| crystal | space group | case | method | remark | result |
|---|---|---|---|---|---|
| one W interstitial in carbon-doped oxide (SiCOH) with a methyl-to-Si ratio of 1/3 | - | defect charge 0, energetically preferred site of each cell, arithmetic mean over cells | HSE06 on r²SCAN geometries | not checked against measurements; the glass is a bond-switching model | incorporation energy relative to an isolated W atom -2.27 eV |
| clean InAs(001)-β2(2×4) | - | reaction PH3(g) → PH2* + H* (dissociative adsorption; PH2 goes to the In atom and H to the As atom) at a threefold atom at the trench's edge and the dimer atom that it bears (bare In and bare As), 2.96 nm² cell | rev-vdW-DF2//r²SCAN+rVV10 | r2SCAN+rVV10 missed its lab check on barriers | forward reaction barrier from the adsorbed state 1.16 eV; TS energy vs. separated reactants 0.63 eV; backward reaction barrier 1.04 eV |
| wurtzite GaN | P6$_{3}$mc | N$_{i}$–Mn$_{Ga}$ center, charge 0, spin 5/2, about C1 symmetry, nucleus: Ga with 4 N at 1.92 to 1.96 Å, 3.13 Å from the atom with the most spin | HSE06 | a state with opposed spins is lower; not HSE06's ground state; the sign means little, as η is near 1 | ⁶⁹Ga quadrupolar coupling constant C$_{Q}$ -7.51 MHz; asymmetry of the EFG tensor 0.99 |
| C diffusion in the Σ9 symmetric tilt grain boundary of fcc Au with (221) boundary plane and [1$\bar{1}$0] tilt axis | - | - | r2SCAN | this method missed its lab check | E$_{m}$(C_i) along [1$\bar{1}$0] 0.43 eV; E$_{m}$(C_i) along [11$\bar{4}$] 0.70 eV |
| aminated monoclinic HfO2(001), with 3.8 bridging NH2 and 3.8 bridging OH per nm² | - | reaction N-H* + HfCl4 → N-HfCl3* + HCl (first ligand exchange), 1.06 nm² cell | r²SCAN+rVV10 | this method missed its lab check on barriers; other bonds change too; the path ends above the lowest product, and the step's own rise may be far lower | ΔE‡_overall, largest rise from any state to a subsequent one, desorption step included 2.16 eV |
| diffusion of W along the (11$\bar{2}$2)[1$\bar{1}$00] symmetric tilt GB in hcp Ru | - | - | RPBE | the same calculation in r2SCAN missed its lab check | E$_{seg}$ relative to the most stable bulk Ru site (negative = bound) -0.14 eV |
| monoclinic P21/c HfO$_{2}$ co-doped with Sc (9.38%) and V (9.38%) on the cation sublattice | - | zero pressure, one Hf$_{26}$Sc$_{3}$V$_{3}$O$_{64}$ SQS | PBEsol | - | average low-frequency dielectric constant at constant strain 26.6; lowest principal static dielectric constant at constant strain 17.5; intermediate principal value of the clamped static dielectric tensor 26.7; largest principal static relative permittivity ε^S 35.5 |
| an extra Ir atom in densified amorphous SiO2 | - | charge 0, mean over cells' lowest sites | r2SCAN | this method missed its lab check; the glass is a bond-switching model | distance between Ir and the closest atom 1.93 Å |